Simulation summary

Compound, Space group, System, Functional, Mean initial-state estimate of the Pd 3d5/2 binding energy [eV], Range of the initial-state estimates of Pd 3d5/2 over the sites [eV]
Pd2Te, Pnma, element: Pd, "r2SCAN, initial state alone", 335.41, 0.44